DFT results

When the (110) Na$_{2}$BrCl surface [No. 123] (slab thickness = 14.4 Å) is calculated with PBEsol, the E$_{surf}$ is 0.1 J/m². When the (11$\bar{2}$0) surface plane of hafnium tungsten nitride HfWN$_{2}$ [No. 187] (slab thickness = 5.9 Å) is calculated with PBEsol (remark: doubtful: it includes the strain energy of another functional's geometry), the E$_{surf}$ is 2.0 J/m². When the (010) surface plane of rubidium gold bromide RbAuBr$_{3}$ [No. 12] (slab thickness = 7.5 Å) is calculated with PBE, the E$_{surf}$ is 0.1 J/m². We ran PBE on the (100) surface of TiVCo2Si2 [Pmn21] (5.4 Å film) and found that its E$_{surf}$ is 2.7 J/m². We ran RPBE on the (111) fcc copper surface (slab thickness = 4.1 Å) and found that its E$_{surf}$ is 1.5 J/m². When Cu (Fm-3m) is measured, the mean surface energy is 1.65 J/m². When the (100) surface of LaPd2Si2 [I4/mmm] (6.5 Å film) is calculated with PET-MAD-S 1.6 (machine-learned potential), the E$_{surf}$ is 1.4 J/m². We ran PET-OMat-S (machine-learned potential) on the (11$\bar{2}$0) surface plane of tantalum niobium carbide TaNbC$_{2}$ [No. 187] (slab thickness = 4.5 Å) and found that its E$_{surf}$ is 2.4 J/m². When the (11$\bar{2}$0) PtCoO$_{2}$ delafossite surface (slab thickness = 4.2 Å) is calculated with r2SCAN, the E$_{surf}$ is 1.8 J/m². When the (11-20) surface of TaP [P-6m2] (8.3 Å film) is calculated with PBE, the E$_{surf}$ is 2.5 J/m². When the (001) surface plane of cobalt nickel silicide Co$_{3}$NiSi$_{4}$ [No. 4] (slab thickness = 8.9 Å) is calculated with PBEsol (remark: doubtful: it includes the strain energy of another functional's geometry), the E$_{surf}$ is 1.7 J/m². When the (11$\bar{2}$0) surface plane of magnesium zinc selenide MgZnSe$_{2}$ [No. 160] (slab thickness = 16.6 Å) is calculated with LDA (remark: doubtful: it includes the strain energy of another functional's geometry), the E$_{surf}$ is 0.5 J/m². We ran PBE on the (110) surface plane of scandium indium nitride Sc$_{4}$InN$_{5}$ [No. 12] (slab thickness = 12.1 Å) (remark: doubtful: it includes the strain energy of another functional's geometry) and found that its E$_{surf}$ is 2.4 J/m². When the (100) surface plane of yttrium platinum silicide YPt$_{2}$Si$_{2}$ [No. 129] (slab thickness = 4.2 Å) is calculated with rev-vdW-DF2 (remark: doubtful: it includes the strain energy of another functional's geometry), the E$_{surf}$ is 1.6 J/m². When the (100) intermetallic RhCuAl$_{4}$ surface [No. 97] (slab thickness = 9.0 Å) is calculated with PET-OMAD-S (machine-learned potential), the E$_{surf}$ is 1.7 J/m². When the (111) bcc indium metal surface (slab thickness = 4.3 Å) is calculated with PET-MAD-S 1.6 (machine-learned potential), the E$_{surf}$ is 0.5 J/m². In experiments on In (I4/mmm), the mean surface energy is 0.63 J/m² (generally measured just below the melting point). When the (001) surface plane of tantalum niobium silicide Ta$_{2}$NbSi$_{6}$ [No. 21] (slab thickness = 19.8 Å) is calculated with PET-OMAD-S (machine-learned potential), the E$_{surf}$ is 2.3 J/m².